Simulation summary

When CH<sub>2</sub>N<sub>4</sub> [P1, No. 1] (at p = 2 GPa) is calculated with rVV10 (remark: without LO-TO splitting), the ω<sub>max</sub>(Γ) is 3242 cm^-1.
When Rb<sub>2</sub>LaScS<sub>4</sub> [P-3m1, No. 164] is calculated with r²SCAN (remark: without LO-TO splitting), the ω<sub>max</sub>(Γ) is 316 cm^-1.
When TlTeH [P-1, No. 2] (-0.8% isotropic strain within the (100) plane) is calculated with r2SCAN+rVV10 (remark: without LO-TO splitting), the ω<sub>max</sub>(Γ) is 4335 cm^-1.
When CuSiP<sub>2</sub> [I-42d, No. 122] (cell parameters taken from CuGeP<sub>2</sub>) is calculated with GGA-PBEsol (remark: without LO-TO splitting), the ω<sub>max</sub>(Γ) is 430 cm^-1.
When CoPt<sub>2</sub>Cu [P4/mmm, No. 123] is calculated with GGA-PBEsol (remark: without LO-TO splitting), the ω<sub>max</sub>(Γ) is 259 cm^-1.
When La3In2 [Immm] (-1.2% biaxial strain in the (010) plane) is calculated with HSE (remark: without LO-TO splitting), the ω<sub>max</sub>(Γ) is 150 cm^-1.
When Na2TlSbSe4 [I-42m] (in the Na2TlPSe4 lattice) is calculated with r²SCAN (remark: without LO-TO splitting), the ω<sub>max</sub>(Γ) is 261 cm^-1.
We ran r²SCAN on ordered Sn<sub>0.25</sub>Si<sub>0.75</sub> [Cm, No. 8] (-1.5% isotropic strain within the (001) plane) (remark: without LO-TO splitting) and found that its ω<sub>max</sub>(Γ) is 504 cm^-1.
When TiTa<sub>2</sub>Mo [Fm-3m, No. 225] is calculated with GGA-PBEsol (remark: without LO-TO splitting), the ω<sub>max</sub>(Γ) is 233 cm^-1.
When Cu2HgSiSTe2Se [Cm] (+3.6% shear strain between [001] and [010]) is calculated with r²SCAN (remark: without LO-TO splitting), the ω<sub>max</sub>(Γ) is 469 cm^-1.
We ran GGA-PBEsol on ordered In<sub>0.4</sub>Al<sub>0.6</sub>As<sub>0.6</sub>P<sub>0.4</sub> [R3m, No. 160] (remark: without LO-TO splitting) and found that its ω<sub>max</sub>(Γ) is 441 cm^-1.
When Y<sub>2</sub>GaGe [Amm2, No. 38] is calculated with GGA-PBEsol (remark: without LO-TO splitting), the ω<sub>max</sub>(Γ) is 213 cm^-1.
We ran r²SCAN on Y<sub>3</sub>Sb<sub>2</sub>Te [P-3m1, No. 164] (remark: without LO-TO splitting) and found that its ω<sub>max</sub>(Γ) is 176 cm^-1.
We ran MACE-MPA-0 (machine-learned potential) on PdNi<sub>2</sub>InSb [P3m1, No. 156] (remark: without LO-TO splitting) and found that its ω<sub>max</sub>(Γ) is 239 cm^-1.
When VPtAl [F-43m, No. 216] is calculated with r²SCAN (remark: without LO-TO splitting), the ω<sub>max</sub>(Γ) is 307 cm^-1.
We ran PET-MAD-S 1.6 (machine-learned potential) on Ca<sub>2</sub>ZnNSb [P4/mmm, No. 123] (remark: without LO-TO splitting) and found that its ω<sub>max</sub>(Γ) is 546 cm^-1.
When ordered Hg<sub>0.75</sub>Zn<sub>0.25</sub>S<sub>0.5</sub>Te<sub>0.5</sub> [Pmm2, No. 25] is calculated with Stillinger-Weber (force field) (remark: without LO-TO splitting), the ω<sub>max</sub>(Γ) is 409 cm^-1.
We ran r2SCAN+D3(BJ) on ordered BiSeI<sub>0.5</sub>Br<sub>0.5</sub> [Pm, No. 6] (+1.6% strain applied along the [001] axis) (remark: without LO-TO splitting) and found that its ω<sub>max</sub>(Γ) is 178 cm^-1.
When MgMoRuIr [F-43m, No. 216] is calculated with LDA (remark: without LO-TO splitting), the ω<sub>max</sub>(Γ) is 346 cm^-1.
When Sc<sub>2</sub>SnN<sub>3</sub> [Immm, No. 71] is calculated with r²SCAN (remark: without LO-TO splitting), the ω<sub>max</sub>(Γ) is 521 cm^-1.
We ran GGA-PBEsol on Sr4Ir4TlCdSi2 [I4mm] (remark: without LO-TO splitting) and found that its ω<sub>max</sub>(Γ) is 382 cm^-1.
We ran r²SCAN on ordered In<sub>0.5</sub>Ga<sub>0.25</sub>Al<sub>0.25</sub>As<sub>0.75</sub>P<sub>0.25</sub> [Cm, No. 8] (-1% isotropic strain within the (001) plane) (remark: without LO-TO splitting) and found that its ω<sub>max</sub>(Γ) is 360 cm^-1.
We ran r²SCAN on ordered GaP<sub>0.75</sub>Sb<sub>0.25</sub> [Amm2, No. 38] (remark: without LO-TO splitting) and found that its ω<sub>max</sub>(Γ) is 360 cm^-1.
When BaCuScSe<sub>3</sub> [P2<sub>1</sub>/m, No. 11] is calculated with r²SCAN (remark: without LO-TO splitting), the ω<sub>max</sub>(Γ) is 258 cm^-1.